First-principles data

Within r2SCAN+rVV10 with independent particles and HSE06's gap, at long wavelengths, ICl (space group P21/c) is found to have an independent-particle birefringence Δn in the long-wavelength limit of 0.592 and an index of refraction n(λ → ∞) at the independent-particle level of 2.35.